| crystal | symmetry | case | experiment | method | remark | result |
|---|---|---|---|---|---|---|
| Ga3AlN2P2 | Cm | -1.6% uniaxial strain parallel to [010] | - | r2SCAN meta-GGA | - | cell parameter a 13.02 Å; lattice constant b 3.448 Å; lattice parameter c 6.101 Å; calculated density 4.466 g/cc; avg. NN distance rNN 2.057 Å; minimum distance from P to its nearest neighbors 2.241 Å |
| Si-XII | - | under 5 GPa | Si (phase not stated) at ambient pressure: density 2.33 g/cm³ (p+ diffused layer) | GGA-PBE | - | cell parameter a 9.299 Å; lattice parameter c 5.541 Å; calculated density 2.697 g/cc; avg. NN distance rNN 2.340 Å; minimum distance from Si to its nearest neighbors 2.340 Å; longest Si bond length in the first coordination shell 2.412 Å |
| Ga3Al3N4As2 | Pmm2 | - | - | r2SCAN meta-GGA | - | cell parameter a 3.412 Å; lattice constant b 3.463 Å; lattice parameter c 14.36 Å; calculated density 4.854 g/cc; avg. NN distance rNN 2.031 Å; minimum distance from As to its nearest neighbors 2.339 Å |
| AgCrF5 | P21/c | - | - | PBE+U | - | cell parameter a 7.633 Å; lattice constant b 6.663 Å; lattice parameter c 8.766 Å; conventional unit-cell parameter β 115.4 ° |
| Au3Cd | Pm-3m | under 12 GPa | - | GGA-PBE | - | cell parameter a 4.098 Å; calculated density 16.96 g/cc; avg. NN distance rNN 2.898 Å; minimum distance from Cd to its nearest neighbors 2.898 Å; longest Cd bond length in the first coordination shell 2.898 Å; relative change in volume ΔV/V0 -7.774 % |
| HfSnS2Se2 | - | 2D sheet | - | GGA-PBEsol | - | cell parameter a 3.663 Å; lattice constant b 6.512 Å; avg. NN distance rNN 2.598 Å; vertical height h between the lowest and highest atoms 3.228 Å; minimum distance from Hf to its nearest neighbors 2.537 Å; longest Hf bond length in the first coordination shell 2.711 Å |
| Mg3CrAu10Hg2 | Pmm2 | - | - | GGA-PBE | - | cell parameter a 4.812 Å; lattice constant b 11.79 Å; lattice parameter c 5.131 Å |
| AlB3N4 | C2/m | - | - | PBE+D3(BJ) | - | cell parameter a 26.75 Å; lattice constant b 2.609 Å; lattice parameter c 4.464 Å; calculated density 2.465 g/cc; avg. NN distance rNN 1.498 Å; conventional unit-cell parameter β 93.45 ° |
| InAlPSb | P3m1 | -2% isotropic strain within the (11-20) plane | - | GGA-PBE | - | cell parameter a 4.208 Å; lattice parameter c 6.995 Å; calculated density 4.479 g/cc; avg. NN distance rNN 2.547 Å; minimum distance from Al to its nearest neighbors 2.490 Å; longest Al bond length in the first coordination shell 2.655 Å |
| HfZr3O8 | Amm2 | - | - | r2SCAN meta-GGA | - | cell parameter a 3.594 Å; lattice constant b 7.183 Å; lattice parameter c 10.43 Å; calculated density 7.159 g/cc; avg. NN distance rNN 2.068 Å |
| GeBi3SbTe7 | P3m1 | at 2 GPa | - | rev-vdW-DF2 | - | cell parameter a 4.308 Å; lattice parameter c 23.41 Å; calculated density 7.570 g/cc; avg. NN distance rNN 3.037 Å; minimum distance from Sb to its nearest neighbors 3.003 Å; longest Sb bond length in the first coordination shell 3.166 Å |
| MgZnGeSb2 | P-6m2 | - | - | r2SCAN meta-GGA | - | cell parameter a 4.250 Å; lattice parameter c 16.89 Å; calculated density 5.102 g/cc; avg. NN distance rNN 2.659 Å; minimum distance from Zn to its nearest neighbors 2.487 Å; longest Zn bond length in the first coordination shell 2.648 Å |
| Nb2W2Mo3 | R3m | at 10 GPa | - | GGA-PBEsol | - | cell parameter a 2.975 Å; lattice parameter c 43.31 Å; calculated density 12.62 g/cc; avg. NN distance rNN 2.657 Å; minimum distance from Nb to its nearest neighbors 2.686 Å; longest Nb bond length in the first coordination shell 2.975 Å |
| Zr2V12GaPb11 | P-6m2 | - | - | GGA-PBE | - | cell parameter a 5.544 Å; lattice parameter c 18.86 Å |
| SrYFe4O7 | C2 | - | - | PBE+U | - | cell parameter a 8.746 Å; lattice constant b 9.178 Å; lattice parameter c 6.246 Å; conventional unit-cell parameter β 133.8 ° |
| BaSnO2 | P4mm | - | - | GGA-PBE | doubtful | cell parameter a 4.273 Å; lattice parameter c 4.248 Å |